compound, system, theory, remark, computed mean energy of the minority-spin Pb s level in the gap (above the valence band edge) [eV], computed bottom of the minority-spin Pb s level in the gap (above the valence band edge) [eV], computed top of the minority-spin Pb s level in the gap (above the valence band edge) [eV], filling of the minority-spin Pb s level in the gap [%], share on Pb of the minority-spin Pb s level in the gap [%]
"Pb-substituted β-Ga2O3 (C2/m, Pb on Ga sites, Pb/(Pb+Ga) = 8.33 at.%, 3.2×10²¹ cm⁻³)", "periodic neutral impurity centers of C_1h symmetry, 6 O in the first coordination shell, pristine r2SCAN lattice vectors, non-SOC calculation", r²SCAN, not checked against measurements; its carriers are neither clearly free nor bound, 2.88, 2.19, 3.10, 6, 38